Computed values

WRuCuAl5 (No. 123) by GGA-PBEsol -> Hill-averaged shear modulus GH 100.6 GPa, polycrystalline Young's modulus (Hill) 250.5 GPa, C11 255.8 GPa, C12 141.8 GPa, C13 97.92 GPa, C33 286.6 GPa
fluorite-type PtAl2 (Fm-3m) by PET-OMAD-S (machine-learned potential) -> Hill-averaged shear modulus GH 45.34 GPa, polycrystalline Young's modulus (Hill) 122.2 GPa, C11 181.5 GPa, C12 108.9 GPa, C44 52.62 GPa, polycrystalline Poisson's ratio ν (Hill average) 0.347
ScInYN3 (No. 156) by SevenNet-0 (machine-learned potential) -> Hill-averaged shear modulus GH 69.63 GPa, polycrystalline Young's modulus (Hill) 181.1 GPa, C11 262.1 GPa, C12 111.8 GPa, C13 89.58 GPa, C33 256.6 GPa
KF (Fm-3m) by GGA-PBE -> Hill-averaged shear modulus GH 16.76 GPa, polycrystalline Young's modulus (Hill) 42.30 GPa, C11 60.69 GPa, C12 14.04 GPa, C44 13.40 GPa, polycrystalline Poisson's ratio ν (Hill average) 0.262; vs observed: shear modulus = 16.7 GPa (NaCl structure, polycrystal, 298 K, Voigt-Reuss-Hill average of single-crystal constants, from single-crystal elastic constants), Young's modulus = 41 GPa, C11 = 65.6 GPa (NaCl type, single crystal, 298 K), C12 = 14.9 GPa (rock salt, single crystal), C44 = 12.81 GPa (single crystal, 298 K), Poisson's ratio = 0.27 (rock salt, 298 K, Hill average of single-crystal constants, ultrasonic pulse)